Simulation summary

Compound  Space group  System  experiment  Functional  Remark  Result
CoGeNS2  C2/m  -  -  r²SCAN+rVV10  -  theoretical density 4.96 g cm⁻³; formation energy with respect to competing phases 201 meV per atom; E_coh per atom 4.21 eV per atom
ThNiBa2O6  R-3m, No. 166  -  -  r²SCAN  -  average volume per atom 15.7 Å^3/atom
Al6Co5Mn  Cmmm, No. 65  (100)-oriented surface  -  r²SCAN  -  surface energy 2.08 J/m2
SnPd2F12  R-3, No. 148  -  -  r²SCAN  -  E_f -1.73 eV per atom
RuLaSi  P4/nmm, No. 129  -  -  r²SCAN+rVV10  -  shear elastic modulus 41 GPa; Young's modulus 104 GPa
Rh3F4  P-1  -  -  r²SCAN  the magnetic order is undecided  maximum atomic magnetic moment μ_max 1.03 μ_B; μ_0M_s 0.05 T; spin polarization ratio at the Fermi energy (absolute value) 2 %; energy of the lowest non-ferromagnetic order relative to the ferromagnetic state 0.0 meV per magnetic atom
NbCu3O4  I-42m, No. 121  -  -  r²SCAN  -  E_f -1.34 eV per atom
SnVO4  Cmmm  -  -  r²SCAN+U  -  maximum atomic magnetic moment μ_max 0.83 μ_B; μ_0M_s 0.18 T; energy of the lowest non-ferromagnetic order relative to the ferromagnetic state 1 meV per magnetic atom
corundum-type V2O3  R-3c  -  -  r²SCAN  -  maximum hopping amplitude t_max of the frontier d bands 0.500 eV; frontier d-level spread 0.19 eV; frontier d-band width W 2.69 eV; number of dimensions spanned by the strong hopping paths 3
Ni2NbP2  P-3m1, No. 164  -  -  r²SCAN+rVV10  -  average volume per atom 13.4 Å^3/atom
Zn2GeO3  Fm-3c, No. 226  -  -  r²SCAN  -  magnetic moment 0.00 μ_B/atom
Ga2SiO3  P1  no spin  -  r²SCAN  -  theoretical density 4.12 g cm⁻³; E_coh per atom 5.14 eV per atom; DOS at EF 0.059 per eV per atom
AgK5O2S  P4/mmm, No. 123  (100)-oriented surface  -  r²SCAN+rVV10  -  surface energy 0.34 J/m2
Tc2SmSi2  I4/mmm, No. 139  (116)-oriented surface  -  r²SCAN  -  surface energy 1.78 J/m2
Cr5Mn4FeH10  P4/m  (100) surface  -  r²SCAN  -  surface energy 1.63 J/m2
Be4As2S  P-4m2, No. 115  (102)-oriented surface  -  r²SCAN+rVV10  -  surface energy 0.71 J/m2
GaZn3N3  P21/c, No. 14  -  -  r²SCAN  -  average volume per atom 11.6 Å^3/atom
Sr2Fe3PoO6  Fmm2  -  -  HSE06  -  calculated band gap Eg 2.28 eV
Fe10Ni7O24  P-1, No. 2  -  -  r²SCAN  -  magnetic moment 0.00 μ_B/atom
low-cristobalite aluminum phosphate  C2221, No. 20  -  -  HSE06  -  calculated smallest valence-to-conduction band separation at the same k-point 7.47 eV
BaSn2As2  P42mc  (100) surface  -  r²SCAN+rVV10  -  surface energy 0.61 J/m2
La2O3  Pnma  -  La2O3 (P-3m1): formation enthalpy = -1790 kJ/mol, or -3.71 eV/atom (298 K)  r²SCAN  -  E_f -3.61 eV per atom
CuSiO3  Pmma  -  -  r²SCAN+U  -  maximum atomic magnetic moment μ_max 0.72 μ_B; μ_0M_s 0.00 T; energy of the lowest non-ferromagnetic order relative to the ferromagnetic state -7 meV per magnetic atom
TiCrMnC  P4/nmm  (001) surface  -  r²SCAN  -  electron work function 3.80 eV
Hf2Mn4Zn3C3  Cmcm  -  -  PBEsol  the magnetic order is undecided  magnetic moment 0.00 μ_B/atom
P8Se3S17  C2, No. 5  -  -  r²SCAN  -  theoretical density 2.37 g cm⁻³; formation energy with respect to competing phases 47 meV per atom; E_coh per atom 3.19 eV per atom
Ga6Se  P-3m1  -  -  r²SCAN  -  magnetic moment 0.00 μ_B/atom
Hf3VPd4Sn4  P-43m  -  -  r²SCAN  -  average volume per atom 20.7 Å^3/atom
WNb3Cu4O12  R-3, No. 148  -  -  r²SCAN  -  B0 231 GPa
Al2VLa  C2/m, No. 12  -  -  r²SCAN  -  average volume per atom 20.8 Å^3/atom
InYBa3Sb4  Pnma, No. 62  -  -  HSE06  -  calculated band gap Eg 0.68 eV
MnGaAlTe3Se  P1  -  -  r²SCAN+rVV10  -  B0 35 GPa